{"compound": "rhombohedral Zr₂Ta₃", "space_group": "R3̄m, no. 166", "method": "PET-OMat-S (machine-learned potential)", "Voigt–Reuss–Hill shear modulus [GPa]": 17.46, "E_VRH [GPa]": 50.20, "elastic constant C11 [GPa]": 164.3, "elastic constant C12 [GPa]": 123.1, "elastic constant C13 [GPa]": 112.9, "elastic constant C33 [GPa]": 173.1}